First-principles data

Task: estimate the r2SCAN result for orthorhombic UNiGe (Pnma).
Answer: energy liberated by reaction with solid H2O 3.34 eV per molecule

Task: estimate the PBE result for tetragonal UPS (P4/nmm) (species: ice, start: crystal).
Answer: energy liberated by reaction with solid H2O 0.41 eV per molecule and first-step gravimetric water uptake from ice, relative to the starting solid 6.0 %

Q: What does r2SCAN give for hexagonal UCuSn (P63mc)?
A: The energy liberated by reaction with solid H2O is 3.41 eV per molecule.

Q: What does r2SCAN give for rhombohedral CaUN2 (R-3m) (remark: the crystal is unstable)?
A: The energy liberated by reaction with solid H2O is 4.09 eV per molecule.

Task: estimate the r2SCAN result for monoclinic U3P3S (C2) (remark: the crystal is unstable).
Answer: energy liberated by reaction with solid H2O 1.95 eV per molecule

Task: estimate the r2SCAN result for UFeSi2 (Immm) (remark: the crystal is unstable).
Answer: energy liberated by reaction with solid H2O 4.45 eV per molecule

Q: What does r2SCAN give for U2CN (R-3m) (remark: the crystal is unstable)?
A: The energy liberated by reaction with solid H2O is 3.64 eV per molecule.